Simulation summary

Within DFT (r2SCAN), Cl at an interstitial site in ScTaN2 (P6_3/mmc, hexagonal) is found to have a change in total cell magnetisation on addition of one chlorine atom of 0.00 Bohr magnetons.
Cl at an interstitial site in Ge2AsTe6 (C2/c, monoclinic) was studied in r2SCAN+rVV10, where its change in total cell magnetisation on addition of one chlorine atom equals 0.00 Bohr magnetons.
Cl at an interstitial site in cubic NiP2 (Pa-3, cubic) was studied in DFT (r2SCAN), where its change in total cell magnetisation on addition of one chlorine atom equals 0.00 Bohr magnetons.
Within DFT (r2SCAN), Cl at an interstitial site in Pd7SnP2 (I4/mmm, tetragonal) is found to have a change in total cell magnetisation on addition of one chlorine atom of 0.00 Bohr magnetons.
Cl at an interstitial site in Ba2Nb5O9 (P4/mmm, tetragonal) was studied in DFT (r2SCAN), where its change in total cell magnetisation on addition of one chlorine atom equals 0.00 Bohr magnetons.
Interstitial Cl in SrNb8O14 (Pbam) was studied in DFT (r2SCAN), where its change in total cell magnetisation on addition of one chlorine atom equals 0.00 Bohr magnetons.
Cl at an interstitial site in Hf3C2O (C2/m, monoclinic) was studied in DFT (r2SCAN), where its change in total cell magnetisation on addition of one chlorine atom equals 0.00 Bohr magnetons.
Within DFT (r2SCAN), Cl at an interstitial site in Sc5TaN6 (C2/m, monoclinic) is found to have a change in total cell magnetisation on addition of one chlorine atom of 0.00 Bohr magnetons.
Within DFT (r2SCAN), Cl at an interstitial site in SrPr4Sn15 (P4/mmm, tetragonal) (remark: 4f moments left out) is found to have a change in total cell magnetisation on addition of one chlorine atom of 0.00 Bohr magnetons.